Calculated properties

1. tetragonal InGa2Al2As5 (space group I-4m2): DFT-HSE06 calculated direct band gap 1.435 eV